DFT results

DFT-r2SCAN run on CoPd6Cu (Fm-3m) finished: stiffness coefficient c11 = 214 GPa, stiffness coefficient c12 = 155 GPa, stiffness coefficient c44 = 78.3 GPa
DFT-r2SCAN run on NiPtSb4 (P2/m) finished: stiffness coefficient c46 = 4.4 GPa
DFT-r2SCAN run on Na2In(CO3)(PO4) (P21/m) finished: stiffness coefficient c11 = 63.6 GPa, stiffness coefficient c12 = 29.0 GPa, stiffness coefficient c13 = 25.1 GPa, stiffness coefficient c22 = 160 GPa, stiffness coefficient c23 = 30.5 GPa, stiffness coefficient c33 = 81.8 GPa
DFT-r2SCAN run on HfPd4Pt4 (I4/mmm) finished: stiffness coefficient c11 = 338 GPa, stiffness coefficient c12 = 128 GPa, stiffness coefficient c13 = 187 GPa, stiffness coefficient c33 = 279 GPa, stiffness coefficient c44 = 92.9 GPa, stiffness coefficient c66 = 39.6 GPa
DFT-r2SCAN run on SrSeO4 (I4_1/a) finished: stiffness coefficient c11 = 133 GPa, stiffness coefficient c12 = 61.6 GPa, stiffness coefficient c13 = 49.9 GPa, stiffness coefficient c33 = 111 GPa, stiffness coefficient c44 = 38.3 GPa, stiffness coefficient c66 = 40.2 GPa
DFT-r2SCAN run on TiCuAl (Imma) finished: stiffness coefficient c11 = 271 GPa, stiffness coefficient c12 = 57.8 GPa, stiffness coefficient c13 = 78.5 GPa, stiffness coefficient c22 = 262 GPa, stiffness coefficient c23 = 74.8 GPa, stiffness coefficient c33 = 250 GPa
DFT-r2SCAN run on arsenopyrite-type RhP2 (P2_1/c) finished: stiffness coefficient c46 = -27.1 GPa
DFT-r2SCAN run on GeSi2S6 (C2/c) finished: stiffness coefficient c11 = 54.4 GPa, stiffness coefficient c12 = 26.0 GPa, stiffness coefficient c13 = 16.8 GPa, stiffness coefficient c22 = 45.8 GPa, stiffness coefficient c23 = 15.1 GPa, stiffness coefficient c33 = 45.2 GPa
r2SCAN+rVV10 run on Sc5Bi4Te (I4/m) finished: stiffness coefficient c16 = 17.9 GPa
DFT-r2SCAN run on CuCo3Sn2S8 (Imm2) finished: stiffness coefficient c44 = 58.3 GPa, stiffness coefficient c55 = 58.8 GPa, stiffness coefficient c66 = 35.7 GPa
r2SCAN+rVV10 run on AsTeS2 (P1) finished: stiffness coefficient c11 = 13.6 GPa, stiffness coefficient c12 = 1.6 GPa, stiffness coefficient c13 = 1.2 GPa, stiffness coefficient c22 = 31.8 GPa, stiffness coefficient c23 = 2.7 GPa, stiffness coefficient c33 = 26.7 GPa
DFT-r2SCAN run on Sr2Ca2Cu3GaO9 (Ima2) finished: stiffness coefficient c11 = 180 GPa, stiffness coefficient c12 = 73.1 GPa, stiffness coefficient c13 = 69.1 GPa, stiffness coefficient c22 = 251 GPa, stiffness coefficient c23 = 84.9 GPa, stiffness coefficient c33 = 271 GPa
DFT-r2SCAN run on KCuZrF7 (Cmcm) finished: stiffness coefficient c11 = 76.3 GPa, stiffness coefficient c12 = 23.8 GPa, stiffness coefficient c13 = 28.6 GPa, stiffness coefficient c22 = 168 GPa, stiffness coefficient c23 = 41.0 GPa, stiffness coefficient c33 = 127 GPa
r2SCAN+U run on YMnF5 (C2/c) finished: stiffness coefficient c44 = 33.9 GPa, stiffness coefficient c55 = 56.9 GPa, stiffness coefficient c66 = 16.6 GPa, stiffness coefficient c15 = 61.1 GPa, stiffness coefficient c25 = -18.6 GPa, stiffness coefficient c35 = -18.5 GPa
DFT-r2SCAN run on Mn2CuSnGe (Pmma) finished: stiffness coefficient c11 = 181 GPa, stiffness coefficient c12 = 33.5 GPa, stiffness coefficient c13 = 38.4 GPa, stiffness coefficient c22 = 174 GPa, stiffness coefficient c23 = 41.8 GPa, stiffness coefficient c33 = 177 GPa
DFT-r2SCAN run on Chevrel phase CdMo6S8 finished: stiffness coefficient c11 = 82.3 GPa, stiffness coefficient c12 = 47.5 GPa, stiffness coefficient c13 = 51.6 GPa, stiffness coefficient c33 = 216 GPa, stiffness coefficient c44 = 26.3 GPa, stiffness coefficient c14 = 11.2 GPa
DFT-r2SCAN run on BaSr2Y2Cu2PtO10 (Cm) finished: stiffness coefficient c46 = 2.2 GPa
DFT-r2SCAN run on Y-211 (BaY2CuO5) finished: stiffness coefficient c44 = 59.4 GPa, stiffness coefficient c55 = 90.5 GPa, stiffness coefficient c66 = 54.4 GPa
DFT-r2SCAN run on Cd3BeO4 (Pmn2_1) finished: stiffness coefficient c11 = 165 GPa, stiffness coefficient c12 = 109 GPa, stiffness coefficient c13 = 102 GPa, stiffness coefficient c22 = 176 GPa, stiffness coefficient c23 = 106 GPa, stiffness coefficient c33 = 189 GPa
DFT-r2SCAN run on Y3Ir2In4 (P-6) finished: stiffness coefficient c11 = 146 GPa, stiffness coefficient c12 = 60.4 GPa, stiffness coefficient c13 = 79.3 GPa, stiffness coefficient c33 = 118 GPa, stiffness coefficient c44 = 59.0 GPa
DFT-r2SCAN run on Sr2InSn4 (P2_1/m) finished: stiffness coefficient c11 = 65.9 GPa, stiffness coefficient c12 = 27.3 GPa, stiffness coefficient c13 = 32.7 GPa, stiffness coefficient c22 = 52.3 GPa, stiffness coefficient c23 = 21.4 GPa, stiffness coefficient c33 = 48.4 GPa
r2SCAN+rVV10 run on C8H4O4Sn (C2) finished: stiffness coefficient c11 = 61.8 GPa, stiffness coefficient c12 = 10.5 GPa, stiffness coefficient c13 = 12.0 GPa, stiffness coefficient c22 = 20.5 GPa, stiffness coefficient c23 = 12.5 GPa, stiffness coefficient c33 = 18.6 GPa
DFT-r2SCAN run on GeSi (C2/m) finished: stiffness coefficient c44 = 43.0 GPa, stiffness coefficient c55 = 61.3 GPa, stiffness coefficient c66 = 61.2 GPa, stiffness coefficient c15 = -0.3 GPa, stiffness coefficient c25 = -0.1 GPa, stiffness coefficient c35 = -1.2 GPa
r2SCAN+U run on NbMoO4 (Cmmm) finished: stiffness coefficient c44 = 54.1 GPa, stiffness coefficient c55 = 138 GPa, stiffness coefficient c66 = 22.8 GPa